Calculated properties

PBEsol on HSE06 geometries gives F on C's site next to Si on C's site in 4H-SiC (P63mc) (4H polytype, charge 0, spin 1/2, on the quasi-cubic site of C and the quasi-cubic site of C, about C1 symmetry, nucleus: Si with 2 C at 1.88 to 1.91 Å and 2 Si at 2.21 to 2.45 Å, 3.21 Å from the atom with the most spin) (remark: the isotropic part lacks core polarization) an isotropic ²⁹Si hyperfine coupling a of -68.9 MHz and an axial ²⁹Si hyperfine coupling b (A∥ = a + 2b) of -3.25 MHz.